Simulation summary

compound	method	result
Pd overlayer formed on Rh(100) at T = 425 K and F = 0.5 ML s⁻¹	GGA-PBE	intralayer diffusion barrier 0.725 eV; total barrier for downward step crossing 0.814 eV
Au on the Pd(100) seed (−2% strain, 0.3 ML/s deposition at 330 K)	VASP (PBE)	intralayer diffusion barrier 0.552 eV; total barrier for downward step crossing 0.488 eV; base-10 logarithm of the areal density of islands in cm⁻² 12.67; exposed seed fraction at a nominal coverage of 1 ML 5.52 %; share of atoms swapped into the seed layer 0.0 %
Pd/Pd(100) (T = 390 K, F = 0.05 ML/s)	VASP (PBE)	intralayer diffusion barrier 0.737 eV; total barrier for downward step crossing 0.901 eV; base-10 logarithm of the areal density of islands in cm⁻² 12.70; exposed seed fraction at a nominal coverage of 1 ML 31.0 %; share of atoms swapped into the seed layer 0.0 %
Rh/Rh(100) (T = 700 K, F = 10 ML/s)	VASP (PBE)	intralayer diffusion barrier 0.800 eV; total barrier for downward step crossing 1.03 eV; base-10 logarithm of the areal density of islands in cm⁻² 12.49; exposed seed fraction at a nominal coverage of 1 ML 26.7 %; share of atoms swapped into the seed layer 0.0 %
Ag/Ag(100) (ε = +2%, T = 240 K, F = 0.05 ML/s)	VASP (PBE)	intralayer diffusion barrier 0.470 eV; total barrier for downward step crossing 0.600 eV; base-10 logarithm of the areal density of islands in cm⁻² 12.82; exposed seed fraction at a nominal coverage of 1 ML 30.5 %; share of atoms swapped into the seed layer 0.0 %
Cu overlayer formed on Rh(100) at T = 360 K and F = 0.5 ML s⁻¹	VASP (PBE)	intralayer diffusion barrier 0.561 eV; total barrier for downward step crossing 0.402 eV; base-10 logarithm of the areal density of islands in cm⁻² 12.83; exposed seed fraction at a nominal coverage of 1 ML 7.52 %; share of atoms swapped into the seed layer 0.0 %
Cu/Cu(100) (T = 300 K, F = 0.02 ML/s)	VASP (PBE)	intralayer diffusion barrier 0.547 eV; base-10 logarithm of the areal density of islands in cm⁻² 12.74; exposed seed fraction at a nominal coverage of 1 ML 30.2 %; share of atoms swapped into the seed layer 0.0 %